Simulation summary

Compound & System & Theory & Mean P–Si distance over 4 neighbors of the defect P atom in a 64-site cell with one k-point [Å] \\
\hline
zinc-blende SiGe & point defect $\mathrm{P_{Ge}}$, ordered alloy, q = +1, T$_{d}$ & HSE06 at r²SCAN's lattice & 2.359 \\